Computed values

Within PBEsol on HSE06 geometries, oxygen replacing carbon complexed with titanium replacing silicon in 4H-SiC (4H polytype, charge +1, spin 1/2, on the hexagonal site of C and the quasi-cubic site of Si, about Cs symmetry, nucleus: Si with 4 C at 1.83 to 1.91 Å, 3.11 Å from the atom with the most spin, mean of 2 alike) (remark: the isotropic part lacks core polarization) is found to have an isotropic hyperfine interaction with the ²⁹Si nucleus of -34.2 MHz and an A_dip(²⁹Si) (A∥ = A_iso + 2A_dip) of -1.25 MHz.
A substitutional gold impurity complexed with a substitutional germanium impurity in diamond cubic Si (space group Fd-3m, No. 227) (charge +1, spin 1, about Cs symmetry, nucleus: Si with 3 Si at 2.34 to 2.37 Å and 1 Au at 2.43 Å, 2.43 Å from the atom with the most spin, mean of 2 alike) was studied in DD-PBE0 on HSE06 geometries (remark: the ground state is unsure; the isotropic part lacks core polarization), where its isotropic hyperfine interaction with the ²⁹Si nucleus equals -31.4 MHz and its A_dip(²⁹Si) (A∥ = A_iso + 2A_dip) equals -13.2 MHz.